{"compound": "amorphous Si3N4 with 4.3 F and 4.3 NH per nm²", "system": "surface N atom (bonded to H and 2 Si, and to Ga of the adsorbate; 0.8 Å below the adsorbate-free surface's top heavy atom) beside intact adsorbed GaMe3, coverage 0.86 per nm²", "method": "r²SCAN ΔSCF on r²SCAN+rVV10 geometries", "remark": "its lab check passed, but had no case like this; one small patch, and a learned potential made the glass; the surface is metastable, as it has a lower form", "BE(N 1s) relative to E_vac of the surface prior to adsorption (single-line experimental calibration) [eV]": 403.22, "N 1s binding energy shift relative to the substrate peak [eV]": 0.41, "N 1s core-level shift excluding final-state screening, relative to the same line of the substrate [eV]": 0.24, "N 1s XPS shift due to final-state effects, measured from the substrate's own peak [eV]": 0.17}
{"compound": "fluorinated monoclinic HfO2(-111), with 18.3 F per nm²", "system": "N atom (bonded to 2 C and Zr; one of 2 alike) of intact adsorbed ZrCp(NMe2)3, coverage 0.76 per nm²", "method": "r²SCAN ΔSCF on r²SCAN+rVV10 geometries", "remark": "its lab check passed, but had no case like this; the surface is metastable, as it has a lower form; partly dissociated, with a bond stretched by over 18%; a bond of the surface opens", "BE(N 1s) relative to E_vac of the surface prior to adsorption (single-line experimental calibration) [eV]": 404.32}
{"compound": "Ir(111) surface with a 1/4 ML (2×2) oxygen overlayer in fcc hollow sites", "system": "N atom (bonded to 2 C and Si; one of 2 alike) of intact adsorbed SiH2(NMe2)2, surface coverage 0.98 nm⁻²", "method": "PBEsol ΔSCF on r²SCAN+rVV10 geometries", "remark": "its lab check passed, but had no case like this; at best metastable, as a reacted form is lower", "N 1s core-level binding energy relative to E_F (calibrated against one experimental peak) [eV]": 398.59}
{"compound": "bare cubic TaN(100), distorted", "system": "N atom (bonded to Ta of the surface) of adsorbed atomic N, coverage 0.65 per nm²", "method": "RPBE ΔSCF on r²SCAN+rVV10 geometries", "remark": "its lab check passed, but had no case like this; the thin slab distorts; the surface is metastable, as it has a lower form; the slab is probably too thin, so it may be 0.4 eV off; a bond of the surface opens", "N 1s core-level binding energy relative to E_F (calibrated against one experimental peak) [eV]": 394.87, "N 1s binding energy shift relative to the substrate peak [eV]": -3.58}